Computed values

amorphous 37.9Bi₂O₃·62.1BaO by r²SCAN+rVV10 (remark: a learned potential made the glass) → gravimetric density 6.907 g/cc, elastic modulus (E) 34.0 GPa, average coordination number of the cations 5.05, average distance between bonded atoms 2.489 Å, energy of formation ΔEf -1.96 eV/atom
amorphous Zn55Ge30Sn15 oxide by r²SCAN+rVV10 (remark: a learned potential made the glass) → gravimetric density 5.326 g/cc, elastic modulus (E) 92.3 GPa, average coordination number of the cations 4.60, average distance between bonded atoms 1.952 Å, energy of formation ΔEf -1.67 eV/atom
a-Ge₂₅Te₄₅Se₃₀ by r²SCAN+rVV10 (remark: a learned potential made the glass) → gravimetric density 4.927 g/cc, elastic modulus (E) 18.3 GPa, mean coordination number 2.55, average distance between bonded atoms 2.551 Å, energy of formation ΔEf -0.0457 eV/atom
Fe₆₀Mo₁₅Co₁₄B₁₁ metallic glass by r²SCAN (remark: a learned potential made the glass) → gravimetric density 8.148 g/cc, mean coordination number 12.5, average distance between bonded atoms 2.564 Å, energy of formation ΔEf 0.141 eV/atom
amorphous 75HfO₂·25Lu₂O₃ by r²SCAN+rVV10 (remark: a learned potential made the glass) → gravimetric density 9.440 g/cc, elastic modulus (E) 139 GPa, average coordination number of the cations 6.36, average distance between bonded atoms 2.165 Å, energy of formation ΔEf -3.76 eV/atom
amorphous 31.8Al₂O₃·31.8Ta₂O₅·18.2La₂O₃·18.2SiO₂ by a learned potential → specific mass 5.542 g/cc, number of atoms per unit volume 72.37 atoms/nm³, average coordination number of the cations 5.431
a-La₀.₉₂Zr₀.₀₈O₁.₃₂N₀.₁₄₇ by r²SCAN+rVV10 (remark: a learned potential made the glass) → gravimetric density 6.163 g/cc, elastic modulus (E) 82.0 GPa, average coordination number of the cations 6.13, average distance between bonded atoms 2.431 Å, energy of formation ΔEf -3.41 eV/atom
a-As₄₃Se₅₇ by r²SCAN+rVV10 (remark: a learned potential made the glass) → gravimetric density 4.436 g/cc, elastic modulus (E) 15.4 GPa, mean coordination number 2.43, average distance between bonded atoms 2.430 Å, energy of formation ΔEf -0.0301 eV/atom
a-Si₀.₅Al₀.₃₆Ca₀.₁₄O₁.₀₂₃N₀.₄₃₈ by r²SCAN+rVV10 (remark: a learned potential made the glass) → gravimetric density 2.880 g/cc, elastic modulus (E) 128 GPa, average coordination number of the cations 4.42, average distance between bonded atoms 1.878 Å, energy of formation ΔEf -2.51 eV/atom
amorphous Si50Al38B12 oxynitride with 14% N by r²SCAN+rVV10 (remark: a learned potential made the glass) → gravimetric density 2.627 g/cc, elastic modulus (E) 102 GPa, average coordination number of the cations 4.00, average distance between bonded atoms 1.690 Å, energy of formation ΔEf -2.66 eV/atom
Co₃₁Ni₂₆Fe₂₃B₂₀ metallic glass by r²SCAN (remark: a learned potential made the glass) → gravimetric density 8.043 g/cc, mean coordination number 12.1, average distance between bonded atoms 2.421 Å, energy of formation ΔEf 0.00307 eV/atom
amorphous 33.3La₂O₃·46.7HfO₂·20PbO by r²SCAN+rVV10 (remark: a learned potential made the glass) → gravimetric density 7.409 g/cc, elastic modulus (E) 78.3 GPa, average coordination number of the cations 5.97, average distance between bonded atoms 2.329 Å, energy of formation ΔEf -3.42 eV/atom
Co₆₄Fe₁₀Ta₉B₁₇ metallic glass by r²SCAN (remark: a learned potential made the glass) → gravimetric density 9.584 g/cc, mean coordination number 12.1, average distance between bonded atoms 2.466 Å, energy of formation ΔEf 0.00824 eV/atom
amorphous Ge30P10Te43Se17 by r²SCAN+rVV10 (remark: a learned potential made the glass) → gravimetric density 4.977 g/cc, elastic modulus (E) 23.1 GPa, mean coordination number 2.70, average distance between bonded atoms 2.548 Å, energy of formation ΔEf 0.0145 eV/atom
amorphous 43.5Nb₂O₅·30.4La₂O₃·26.1HfO₂ by r²SCAN+rVV10 (remark: a learned potential made the glass) → gravimetric density 5.925 g/cc, elastic modulus (E) 84.3 GPa, average coordination number of the cations 6.41, average distance between bonded atoms 2.212 Å, energy of formation ΔEf -3.34 eV/atom
a-Ge₁₁.₅Sb₂₄S₆₄.₅ by a learned potential → specific mass 3.439 g/cc, number of atoms per unit volume 35.56 atoms/nm³
a-P₅Se₅₅S₄₀ by r²SCAN+rVV10 (remark: a learned potential made the glass) → gravimetric density 3.212 g/cc, elastic modulus (E) 9.64 GPa, mean coordination number 2.05, average distance between bonded atoms 2.228 Å, energy of formation ΔEf 0.0821 eV/atom
a-Si₀.₆₄Al₀.₃₆O₁.₄₆₃N₀.₂₃₈ by r²SCAN+rVV10 (remark: a learned potential made the glass) → gravimetric density 2.633 g/cc, elastic modulus (E) 112 GPa, average coordination number of the cations 4.10, average distance between bonded atoms 1.703 Å, energy of formation ΔEf -2.70 eV/atom
Co₆₁Ni₂₇Hf₁₂ metallic glass by r²SCAN (remark: a learned potential made the glass) → gravimetric density 10.15 g/cc, mean coordination number 12.4, average distance between bonded atoms 2.567 Å, energy of formation ΔEf -0.0407 eV/atom
amorphous 46.2ZnO·30.8SiO₂·20.5WO₃·2.6Ga₂O₃ by r²SCAN+rVV10 (remark: a learned potential made the glass) → gravimetric density 4.701 g/cc, elastic modulus (E) 61.7 GPa, average coordination number of the cations 4.34, average distance between bonded atoms 1.839 Å, energy of formation ΔEf -2.24 eV/atom
Co₅₄Fe₂₆Ta₅B₁₅ metallic glass by r²SCAN (remark: a learned potential made the glass) → gravimetric density 8.870 g/cc, mean coordination number 12.4, average distance between bonded atoms 2.483 Å, energy of formation ΔEf 0.0144 eV/atom
a-Al₀.₅Si₀.₅O₀.₈₇₅N₀.₅₈₃ by r²SCAN+rVV10 (remark: a learned potential made the glass) → gravimetric density 2.986 g/cc, elastic modulus (E) 169 GPa, average coordination number of the cations 4.22, average distance between bonded atoms 1.774 Å, energy of formation ΔEf -2.25 eV/atom
a-As₁₃Te₅₆S₃₁ by r²SCAN+rVV10 (remark: a learned potential made the glass) → gravimetric density 4.750 g/cc, elastic modulus (E) 16.6 GPa, mean coordination number 2.27, average distance between bonded atoms 2.571 Å, energy of formation ΔEf 0.0757 eV/atom
amorphous 84.4TiO₂·15.6Bi₂O₃ by r²SCAN+rVV10 (remark: a learned potential made the glass) → gravimetric density 5.522 g/cc, elastic modulus (E) 88.9 GPa, average coordination number of the cations 5.69, average distance between bonded atoms 2.056 Å, energy of formation ΔEf -2.84 eV/atom
a-Si₀.₅La₀.₃B₀.₂O₁.₄₇₆N₀.₁₈₂ by r²SCAN+rVV10 (remark: a learned potential made the glass) → gravimetric density 3.808 g/cc, elastic modulus (E) 69.6 GPa, average coordination number of the cations 4.72, average distance between bonded atoms 2.010 Å, energy of formation ΔEf -2.92 eV/atom
Co₄₃Fe₂₇Al₈B₂₂ metallic glass by r²SCAN (remark: a learned potential made the glass) → gravimetric density 7.351 g/cc, mean coordination number 12.1, average distance between bonded atoms 2.439 Å, energy of formation ΔEf -0.0442 eV/atom
amorphous 67.8ZnO·13Ga₂O₃·19.2HfO₂ by r²SCAN+rVV10 (remark: a learned potential made the glass) → gravimetric density 6.349 g/cc, elastic modulus (E) 107 GPa, average coordination number of the cations 4.63, average distance between bonded atoms 1.990 Å, energy of formation ΔEf -2.13 eV/atom
a-Al₀.₅Si₀.₅O₁.₅₉₇N₀.₁₀₂ by r²SCAN+rVV10 (remark: a learned potential made the glass) → gravimetric density 2.715 g/cc, elastic modulus (E) 109 GPa, average coordination number of the cations 4.21, average distance between bonded atoms 1.727 Å, energy of formation ΔEf -2.91 eV/atom
amorphous 66.7HfO₂·33.3Lu₂O₃ by r²SCAN+rVV10 (remark: a learned potential made the glass) → gravimetric density 9.195 g/cc, elastic modulus (E) 132 GPa, average coordination number of the cations 6.16, average distance between bonded atoms 2.169 Å, energy of formation ΔEf -3.74 eV/atom
amorphous 37.6La₂O₃·26.6Nb₂O₅·19.3Ta₂O₅·16.5HfO₂ by r²SCAN+rVV10 (remark: a learned potential made the glass) → gravimetric density 6.493 g/cc, elastic modulus (E) 86.1 GPa, average coordination number of the cations 6.47, average distance between bonded atoms 2.232 Å, energy of formation ΔEf -3.38 eV/atom
amorphous 41.3ZnO·31.7SiO₂·21.2WO₃·5.8In₂O₃ by r²SCAN+rVV10 (remark: a learned potential made the glass) → gravimetric density 4.933 g/cc, elastic modulus (E) 63.5 GPa, average coordination number of the cations 4.50, average distance between bonded atoms 1.880 Å, energy of formation ΔEf -2.24 eV/atom
a-Sn₁₁Te₈₉ by r²SCAN+rVV10 (remark: a learned potential made the glass) → gravimetric density 5.932 g/cc, elastic modulus (E) 22.4 GPa, mean coordination number 2.67, average distance between bonded atoms 2.934 Å, energy of formation ΔEf 0.0564 eV/atom